Calculated properties

ωB97M-V//ωB97X-D3(BJ) run on gaseous Rh(acac)(C2H4)2, name: (acetylacetonato)bis(ethylene)rhodium (remark: not checked against measurements) finished: vertical ionization energy = 7.37 eV, adiabatic ionization energy = 7.06 eV, adiabatic electron affinity = 0.35 eV
B2GP-PLYP-D3(BJ)//ωB97X-D3(BJ) run on gaseous Zr(OMe)4, name: tetramethoxozirconium (remark: not checked against measurements) finished: vertical ionization energy = 9.59 eV, adiabatic ionization energy = 9.04 eV